Computed values

crystal, case, functional, Cl effective coordination number, "d_mean(Cl), bond length [Å]"
polar orthorhombic ZrO₂ (space group Pca2_1) with 3.12% of the cations replaced by Y and 1.56% of the anions replaced by Cl, "stress-free, one quasi-random Zr31YO63Cl cell", r2SCAN+rVV10, 3.1, 2.484